ωB97X-D3(BJ) run on gas-phase reaction WH2Cp2 + TiCl4 → WHCp2Cl + TiHCl3 finished: d(W–Cl) of the new bond in the first product = 2.45 Å, W–Cl Mayer bond order in the first product (new bond) = 0.83, W Hirshfeld charge (first product) = 0.27 e, r(Ti–H) for the bond formed in the second product = 1.65 Å, Mayer bond order (MBO) of the newly formed Ti–H bond in the second product = 0.97, net charge on Ti in the second product from Hirshfeld population analysis = 0.44 e
ωB97X-D3(BJ) run on product complex for the gas-phase ligand-exchange reaction WH2Cl4 + AlH3 → WH3Cl3 + AlH2Cl, singlet finished: distance between the W and Cl atoms whose bond is broken in the reaction = 4.20 Å, Mayer bond order (MBO) of the W–Cl bond cleaved during the reaction = 0.00, distance between the Al and H atoms whose bond is broken in the reaction = 3.58 Å, Mayer bond order (MBO) of the Al–H bond cleaved during the reaction = 0.00, r_W–H (bond formed during the reaction) = 1.68 Å, W-H Mayer bond order (bond formed by the reaction) = 0.86